Sr₂RhAgC [P4/mmm, no. 123]; DFT (r2SCAN); average Bader charge of Sr 1.39 e; average Bader charge of Rh -0.58 e; average Bader charge of Ag -0.96 e; average Bader charge of C -1.23 e
MoNi₆Rh [Fmmm, no. 69]; DFT (r2SCAN); average Bader charge of Mo 0.83 e; average Bader charge of Ni -0.07 e; average Bader charge of Rh -0.41 e
La₂CoN₂ [I4/mmm, no. 139]; DFT (r2SCAN); average Bader charge of La 1.65 e; average Bader charge of Co 0.04 e; average Bader charge of N -1.67 e
Cs₂UOI₅ [I4mm, no. 107]; r2SCAN+U; average Bader charge of Cs 0.87 e; average Bader charge of U 2.29 e; average Bader charge of O -0.97 e; average Bader charge of I -0.61 e
La2NiCu3Si4 [P-4m2]; DFT (r2SCAN); average Bader charge of La 1.51 e; average Bader charge of Ni -0.47 e; average Bader charge of Cu -0.29 e; average Bader charge of Si -0.42 e
Pd₃PtZn [C2/c, no. 15]; DFT (r2SCAN); average Bader charge of Pd -0.09 e; average Bader charge of Pt -0.38 e; average Bader charge of Zn 0.63 e
MgPtZn₄ [F4̄3m, no. 216]; DFT (r2SCAN); average Bader charge of Mg 1.64 e; average Bader charge of Pt -1.41 e; average Bader charge of Zn -0.06 e
Ca2PdGe [P21/m]; DFT (r2SCAN); average Bader charge of Ca 1.36 e; average Bader charge of Pd -1.34 e; average Bader charge of Ge -1.38 e
Ta₃PtN [Cmcm, no. 63]; DFT (r2SCAN); average Bader charge of Ta 1.29 e; average Bader charge of Pt -1.96 e; average Bader charge of N -1.91 e
PdInBi [F4̄3m, no. 216]; DFT (r2SCAN); average Bader charge of Pd -0.69 e; average Bader charge of In 0.52 e; average Bader charge of Bi 0.17 e
ordered In₀.₈Ga₀.₂I [I4/m, no. 87]; r2SCAN+rVV10; average Bader charge of In 0.62 e; average Bader charge of Ga 0.56 e; average Bader charge of I -0.61 e
Hf2TiZnN [P4/mmm]; DFT (r2SCAN); average Bader charge of Hf 1.23 e; average Bader charge of Ti 1.06 e; average Bader charge of Zn -1.38 e; average Bader charge of N -2.15 e
alpha-ZnP₂O₆; DFT (r2SCAN); average Bader charge of Zn 1.49 e; average Bader charge of P 3.89 e; average Bader charge of O -1.54 e
Zr₃Rh₅Si₂ [P4/mbm, no. 127]; DFT (r2SCAN); average Bader charge of Zr 1.73 e; average Bader charge of Rh -1.16 e; average Bader charge of Si 0.31 e
Zn3Al4 [C2/m]; DFT (r2SCAN); average Bader charge of Zn -0.49 e; average Bader charge of Al 0.37 e
SrNiAsH [P4/nmm]; DFT (r2SCAN); average Bader charge of Sr 1.46 e; average Bader charge of Ni 0.02 e; average Bader charge of As -0.73 e; average Bader charge of H -0.74 e
Ca₃Mn₂O₆ [I4/mmm, no. 139]; r2SCAN+U; average Bader charge of Ca 1.58 e; average Bader charge of Mn 1.73 e; average Bader charge of O -1.37 e
AgCrHfS₄ [P2/m, no. 10]; DFT (r2SCAN); average Bader charge of Ag 0.56 e; average Bader charge of Cr 1.40 e; average Bader charge of Hf 2.24 e; average Bader charge of S -1.05 e
Co₂PdTa₄S₁₂ [C2/m, no. 12]; r2SCAN+rVV10; average Bader charge of Co 0.43 e; average Bader charge of Pd 0.28 e; average Bader charge of Ta 2.01 e; average Bader charge of S -0.77 e
Y3Ag2Ga3 [Cmcm]; DFT (r2SCAN); average Bader charge of Y 1.64 e; average Bader charge of Ag -1.06 e; average Bader charge of Ga -0.93 e
Mg₁₆TaAl₁₂ [I4̄3m, no. 217]; DFT (r2SCAN); average Bader charge of Mg 1.39 e; average Bader charge of Ta -0.25 e; average Bader charge of Al -1.83 e
Nd₄Os₆O₁₉ [I23, no. 197]; DFT (r2SCAN); average Bader charge of Nd 2.30 e; average Bader charge of Os 2.06 e; average Bader charge of O -1.13 e
La₈Co₂In₃ [Pmn2₁, no. 31]; DFT (r2SCAN); average Bader charge of La 0.89 e; average Bader charge of Co -1.20 e; average Bader charge of In -1.58 e
Y6AgS4 [Cmcm]; DFT (r2SCAN); average Bader charge of Ag -2.40 e; average Bader charge of Y 1.55 e; average Bader charge of S -1.73 e